Calculated properties

Crystal, Symmetry, Case, Method, Remark, Result
orthorhombic BeHf3N, "Cmcm, orthorhombic", (011) surface, r2SCAN, -, work function 3.76 eV
rhombohedral SnBi2Te4, "R-3m, rhombohedral", -, r2SCAN, the doped crystal may be unstable, electron-phonon coupling λ with 0.05 electrons per atom in r2SCAN 0.75; logarithmic mean energy of the phonons that couple with 0.05 electrons per atom in r2SCAN 3.4 meV; superconducting temperature by anisotropic theory with 0.05 electrons per atom in r2SCAN 1.8 K; superconducting temperature with 0.05 electrons per atom in r2SCAN 1.8 K